[revPBE] NaLiSeS in P3m1 (remark: doubtful: the cell and its end members may not have kept one structure): ΔE_mix vs. P3m1 NaLiS2 and P3m1 NaLiSe2 = 15.68 meV atom⁻¹